LuCoMnSi₂ (space group No. 119), yttrium-on-lutetium substitution, substitution level 1/5
functional: PBE
lattice constant a: 3.873 Å
lattice constant c: 9.903 Å
mean distance from the doped site to its 16 nearest neighbours: 3.076 Å
change in volume per atom: 0.646 %

Pt₂SSe₃ (space group No. 6), indium-on-platinum substitution (next to 2 S and 4 Se), 25% In-doped
functional: PBE+D3(BJ)
lattice constant a: 4.890 Å
lattice constant b: 3.786 Å
lattice constant c: 6.533 Å
mean distance from the doped site to its 6 nearest neighbours: 2.683 Å
change in volume per atom: 5.041 %

SnBiSbTe4 (space group C2/m)
functional: rev-vdW-DF2
lattice constant a: 27.83 Å
lattice constant b: 4.407 Å
lattice constant c: 7.645 Å
density: 6.830 g/cm³
mean distance to the nearest neighbour: 3.084 Å
β of the conventional cell: 95.36 °

ZrO2 (space group P42/nmc), Nb substituting for Zr, 1 in 8
functional: r²SCAN
lattice constant a: 3.600 Å
lattice constant c: 5.197 Å
mean distance from the doped site to its 4 nearest neighbours: 2.005 Å
change in volume per atom: -0.724 %

Al2PAs (space group R3m), Zn substituting for Al (next to 4 As), 1 in 16
functional: PBE
lattice constant a: 3.957 Å
lattice constant c: 39.14 Å
mean distance from the doped site to its 4 nearest neighbours: 2.460 Å
change in volume per atom: -0.131 %

Ni₃Sn₂Sb₂ (space group No. 12)
functional: PBEsol
lattice constant a: 12.10 Å
lattice constant b: 4.022 Å
lattice constant c: 5.301 Å
density: 8.769 g/cm³
mean distance to the nearest neighbour: 2.575 Å
β of the conventional cell: 105.4 °

Ga3AlO6 (space group R3), Sn substituting for Ga (site 3 of 3), 8.33% Sn
functional: PBEsol
lattice constant a: 5.004 Å
lattice constant c: 13.47 Å
mean distance from the doped site to its 6 nearest neighbours: 2.109 Å
change in volume per atom: 3.228 %

TaSi₅C₆ (space group No. 156), nitrogen-on-carbon substitution (site 3 of 6), substitution level 1/24
functional: PBE
lattice constant a: 3.128 Å
lattice constant c: 15.72 Å
mean distance from the doped site to its 4 nearest neighbours: 1.945 Å
change in volume per atom: -0.377 %